HISS predicts that O vacancy in the vicinity of the a-SiO$_2$/a-La$_2$O$_3$ interface (within a-La$_2$O$_3$, 6.1 Å beyond interface 1, first shell of 4 La) (remark: one site in one model; the glass itself may hold the carrier; includes a wider rearrangement of the stack; not converged with the cell's size; the same calculation in HSE06 missed its lab check) has a trap energy E$_T$ − E$_V$ for the +1/0 transition, with respect to the a-La$_2$O$_3$ valence band of 4.43 eV.